Calculated properties

- BiMnO(PO4) (P2_1/c), (10-1) surface, outermost layer O, subsurface O, O and BiMn: r²SCAN+U outward relaxation of surface O atoms relative to the slab center -0.36 Å
- (101) ThZn4 surface (I4/mmm), outermost layer Zn, subsurface Zn and Th: DFT-r2SCAN outward relaxation of surface Zn atoms relative to the slab center -0.01 Å
- (010) SrMg11Ag surface (C2/m), outermost layer half a plane of Mg, subsurface 2 Mg and 2 Mg: DFT-r2SCAN outward relaxation of surface Mg atoms relative to the slab center -0.09 Å
- (0001) Bi3Se4 surface (R-3m), outermost layer Se, subsurface Bi: r²SCAN+rVV10 outward relaxation of surface Se atoms relative to the slab center 0.01 Å
- (010) gadolinium titanate surface (C2/m), outermost layer Gd, subsurface 2 O: DFT-r2SCAN outward relaxation of surface Gd atoms relative to the slab center -0.23 Å
- (001) NiPt surface (I4_1/amd), outermost layer NiPt, subsurface NiPt: DFT-r2SCAN outward relaxation of surface Ni atoms relative to the slab center -0.12 Å, outward relaxation of surface Pt atoms relative to the slab center -0.01 Å
- (001) C3H4KN7O surface (P2_1), outermost layer H, subsurface HNO: r²SCAN+rVV10 outward relaxation of surface H atoms relative to the slab center -0.02 Å
- (100) BaNd2PtO5 surface (P4/mbm), outermost layer Nd, subsurface 2 O: DFT-r2SCAN (remark: The ionisation energy lies outside the usual range, so it may be wrong) outward relaxation of surface Nd atoms relative to the slab center -0.41 Å